| compound | space group | system | functional | remark | result |
|---|---|---|---|---|---|
| amorphous HfO2 on amorphous InGaZn4O7 | - | O atom (bonded to 3 Hf at 2.04 to 2.21 Å; 1.8 Å into the amorphous HfO2 from the interface) in a stack | HSE | one small model of the interface | q_O (IAO, ground state) -0.80 e |
| rutile stannic oxide | P4₂/mnm | tin-site magnesium (MgSn), charge 0, spin 1, about C2v symmetry, nucleus: Sn with 6 O at 2.01 to 2.15 Å, 2.15 Å from the atom with the most spin, mean of 2 alike | r²SCAN on HSE06 geometries | the isotropic part lacks core polarization | ¹¹⁹Sn isotropic hyperfine parameter 78.4 MHz; anisotropic ¹¹⁹Sn hyperfine coupling constant b (A∥ = a + 2b) 2.71 MHz |
| reaction W((CH3)3CN)* + O* → W(CH3C(CH2)(CH3)N)* + OH* on W(110) | - | - | harmonic transition-state theory on RPBE//rev-vdW-DF2 | a bond is so stretched that an adsorbate may be little more than its pieces; a ligand is bound by another atom than usual; the barrier may be far too high, as the path may not begin at the reactant's lowest pose | log10 k_fwd (s⁻¹ per site, unit coverages) at 200 °C -9.8; log10 k_fwd (s⁻¹ per site, unit coverages) at 300 °C -5.9; log10 k_fwd (s⁻¹ per site, unit coverages) at 400 °C -3.1 |
| H-terminated Si(001)-(2×1) under +3.0% in-plane strain | - | reaction H* + H* → H2(g) (recombinative desorption) at neighbouring atoms of two dimers in one row (Si-H and Si-H), A = 2.51 nm² per surface cell | rev-vdW-DF2//r²SCAN+rVV10 | r2SCAN+rVV10 missed its lab check on barriers | Ea 2.10 eV; reverse barrier from the adsorbed products -0.04 eV; effective energy barrier including the desorption step (largest climb from any state to any later state) 2.20 eV |
| gaseous ZrCpF3⁺ | - | doublet, cation of: (cyclopentadienyl)trifluorozirconium | ωB97X-D3(BJ) | - | Hirshfeld charge of the zirconium atom 0.95 e; total Hirshfeld charge of the cyclopentadienyl group 0.73 e; net charge on each F atom from Hirshfeld population analysis -0.23 e; Hirshfeld spin population on the Zr atom 0.07; Cp spin population (Hirshfeld) 0.89; Hirshfeld spin on each F 0.00 |
| a shorted capacitor of wurtzite Al0.67Sc0.33N (0001) between Pt(111) electrodes | - | 8 cation planes thick, ordered alloy with zigzag chains of the rarer cation, fcc Pt strained to fit the film, abrupt single-domain model, with 1/3 H added for each outermost cation at its top interface, polarized away from the top interface | RPBE on r²SCAN+rVV10 geometries | not checked against measurements | internal electric field along the film normal (positive along the polarization) 0.9 MV/cm |
| (100) pentamolybdenum trisilicide surface | I4/mcm | outer planes as cut: Si2/Mo2/Mo2/Si2 at depths of 0.0/0.6/1.0/1.6 Å, axes: 9.7 × 9.7 × 4.9 Å | r²SCAN+rVV10//rev-vdW-DF2 | not checked against measurements | specific surface energy (at mid-range chemical potentials) 2.80 J/m2 |
| an extra O atom in amorphous Ta4N5 | - | mean over cells, at the highest saddle of the easiest endless path | r²SCAN | a learned potential made the glass | distance from O to the nearest host atom 1.97 Å; coordination number of O 3.7 |
| exchange reaction Al(CH₃)₂Cl(g) + SiCl₄(g) → Al(CH₃)Cl₂(g) + SiCl₃CH₃(g) | - | - | PBE0-D3(BJ)//ωB97X-D3(BJ) | not checked against measurements | enthalpy of activation at 298 K (singlet pathway, from separated reactants) 76.3 kJ/mol |
| amorphous InGaZnO4 (cooled at 3 K/ps) | - | Ga atom (with a share of the trapped electrons; neighbours O at 1.85, 1.88 and 1.96 Å; nearest metal In at 2.64 Å; 2.63 Å from the defect) at interstitial H (charge -1; as a hydroxyl; nearest metals Ga at 2.4 Å, Zn at 2.6 Å, Ga at 2.6 Å, In at 2.7 Å and In at 2.9 Å) | r²SCAN ΔSCF | not checked against measurements; a learned potential made the glass; metals trap two of the electrons, and in HSE06 such forms are almost never as stable as charge +1; includes a lasting rearrangement of the glass; without the cell's charged background, about 0.2 eV higher per unit of positive charge | Ga 2p BE shift vs. mean Ga BE of the defect-free film -0.40 eV |
| interstitial hydrogen near the interface between SiO₂ and Si(110) | - | 5.2 Å into the amorphous SiO2 from interface 2, bonded to 1 O at charge +1, bonded to 1 Si at charge -1, Fermi level at the VBM of Si, against H2 molecules | HISS | one site in one model; its depth differs with its charge; not checked against measurements | formation energy of the +1 charge state 0.25 eV; formation energy of the -1 charge state 3.33 eV |
| dissociation of adsorbed Al(CH₃)₃I into adsorbed Al(CH₃)₂I and CH₃ on the Al-terminated Al₃Ti(110) surface | - | - | rev-vdW-DF2 | this method missed its lab check; only an estimate, as no saddle converged | Ea from the adsorbed reactant 0.38 eV |
| Cl substituting for Ir at the metastable form of the coincidence interface of IrAl(110) with O-terminated α-quartz SiO2(0001) | - | 1 solute per 1.27 nm², 10:6 surface unit cell match, twist angle 0°, SiO₂ strain 1.4% and -0.6% | r²SCAN | this method missed its lab check; an idealized interface, with no sites tried inside the SiO2; the partner has distorted; the clean interface may be only metastable; the host has moments that may be an artifact; the conductor would break within itself first; the fracture surfaces are metastable; the bare oxygen-rich face may have a lower form | Rice-Wang change in cleavage work per impurity atom (negative when embrittling), impurity left on the IrAl side of the cleaved interface -1.12 eV; change in ideal work of separation per unit area on solute segregation, solute remaining on the IrAl surface -0.14 J/m2 |
| magnesia | Fm3̄m | arsenic at an interstitial site (Asᵢ), lowest-energy structure on the migration pathway | GGA-PBEsol | not checked against measurements | relaxation volume at charge +3, Fermi level at the top of the valence band 34.5 Å³; relaxation volume in charge state +3 with the Fermi level at the conduction band minimum 63.8 Å³ |
| non-crystalline Al₂O₃ layer over a non-crystalline Si₃N₄ underlayer | - | N atom (bonded to 4 Si at 1.82 to 1.94 Å; 4.4 Å into the amorphous Si3N4 from the interface) in a stack | HSE | one small model of the interface | q_N (IAO, ground state) -1.03 e |
| methylated amorphous SiO₂ with 2.8 × 10¹⁴ Si-CH₃/cm² and 1.4 × 10¹⁴ OH/cm² (SiOCH model) | - | reaction O-H* + CoCp2 → O-Co(C5H5)* + CpH (CoCp2 = bis(cyclopentadienyl)cobalt) at a full inhibitor layer of bis(dimethylamino)dimethylsilane (bound by SiMe2(NMe2)2 + H* → SiC4H12N* + C2H7N; 0.7 per nm²), 1.45 nm² supercell, gas pressure 10 Pa | transition-state theory on optB88-vdW//r²SCAN+rVV10 | not checked against measurements; one patch of a glass that a learned potential made; the slab may have a lower form; with estimated vibrations | Arrhenius activation energy of the gaseous product's desorption step, 250 °C 1.21 eV; lg(k_des/s⁻¹) for gaseous product desorption, T = 250 °C 7.5 |